r²SCAN with half a core hole run on amorphous InGaZnO4 (cooled at 3 K/ps), mean spectrum of 8 random O atoms, defect-free, quenched sample 2, 1 eV broadening, energy scale calibrated to ZnO's measured peak (remark: not checked against measurements; a learned potential made the glass) finished: peak cross-section of the O K-edge absorption (1st of 2 peaks) = 0.95 Mb, peak cross-section of the O K-edge absorption (2nd of 2 peaks) = 0.98 Mb